Within r²SCAN, N on Si's site next to interstitial Ni in diamond cubic Si in Fd-3m (charge +1, Cs symmetry, local vibrational mode: the only one found about its light atoms) (remark: the structure may be metastable in r2SCAN; further local modes may be missing) is found to have a harmonic ¹⁴N → ¹⁵N isotope shift for the defect N atom of -17.7 1/cm.
Within r²SCAN, a complex of hydrogen in an interstitial position and nitrogen in an interstitial position in 4H-SiC (4H polytype, charge 0, Cs symmetry, local vibrational mode: the 6th highest of 8) (remark: may lie within the host's longitudinal optical band) is found to have a harmonic wavenumber shift on replacing ¹²C with ¹³C at a neighboring site 1.09 Å from the defect H atom of -22.5 1/cm.
Within r²SCAN, C on Si's site next to S on O's site in alpha-quartz SiO2 in P3221 (charge 0, C1 symmetry, local vibrational mode: the 2nd highest of 3, in a phonon gap) (remark: its lab check passed, but had no case like this; may lie within the host's longitudinal optical band) is found to have a Δω_harm (¹²C→¹³C at defect C) of -10.7 1/cm.
Within r²SCAN, a complex of a nitrogen dopant on an oxygen site and hydrogen in an interstitial position in HfO2 in Pca2_1 (charge -2, at a 4-fold site of O, C1 symmetry, local vibrational mode: the 2nd highest of 3) is found to have a harmonic frequency shift on replacing the defect's hydrogen with deuterium of -358.2 1/cm and a ratio of harmonic wavenumbers before and after replacing the H atom in the defect with deuterium of 1.380.
Within r²SCAN, a complex of a magnesium dopant on a gallium site and a scandium dopant on a gallium site in α-GaN (charge -1, Cs symmetry, local vibrational mode: the 2nd highest of 3, in a phonon gap) (remark: its lab check passed, but had no case like this) is found to have a ²⁴Mg → ²⁶Mg isotope shift of the harmonic frequency (defect Mg atom substituted) of -5.8 1/cm.
Within r²SCAN, a complex of an yttrium dopant on a hafnium site and hydrogen in an interstitial position in HfZrO4 in Pc (polar orthorhombic phase, Hf and Zr in alternate (001) planes, charge -2, C1 symmetry, local vibrational mode: the 2nd highest of 3) is found to have a harmonic frequency shift on replacing the defect's hydrogen with deuterium of -321.2 1/cm and a ratio of harmonic wavenumbers before and after replacing the H atom in the defect with deuterium of 1.366.
Within r²SCAN, a complex of a fluorine dopant on an oxygen site and hydrogen in an interstitial position in α-Al2O3 (charge 0, C1 symmetry, local vibrational mode: the 2nd highest of 3) is found to have a harmonic frequency shift on replacing the defect's hydrogen with deuterium of -364.7 1/cm and a ratio of harmonic wavenumbers before and after replacing the H atom in the defect with deuterium of 1.361.
Nitrogen in an interstitial position in InGaZnO4 in P2/m (Ga and Zn ordered in rows, charge +2, C1 symmetry, local vibrational mode: the 2nd highest of 3 found about its light atoms, an asymmetric O-N-O stretch) was studied in r²SCAN (remark: its lab check passed, but had no case like this; further local modes may be missing), where its harmonic ¹⁴N → ¹⁵N isotope shift for the defect N atom equals -20.8 1/cm.
A complex of a boron dopant on a silicon site and a hafnium dopant on a silicon site in β-Si3N4 (charge 0, C1 but nearly Cs symmetry, local vibrational mode: the 2nd highest of 3, in a phonon gap) was studied in r²SCAN (remark: its lab check passed, but had no case like this; may lie within the host's longitudinal optical band), where its isotopic shift Δν in the harmonic approximation (¹⁰B relative to ¹¹B at the B atom of the defect) equals 15.7 1/cm and its isotopic shift in harmonic frequency on replacing ¹⁴N with ¹⁵N at a site 1.58 Å from the defect's B equals -7.8 1/cm.
A complex of a nitrogen dopant on an oxygen site and a sodium dopant on a magnesium site in periclase (MgO) (charge +3, C1 symmetry, local vibrational mode: the 2nd highest of 3, an asymmetric O-N-O stretch) was studied in r²SCAN (remark: its lab check passed, but had no case like this), where its harmonic ¹⁴N → ¹⁵N isotope shift for the defect N atom equals -14.5 1/cm.